Calculated properties

When Ta4Ga2CN in P-3m1 is calculated with PET-OMat-S (machine-learned potential), the V/N is 14.3 Å^3/atom.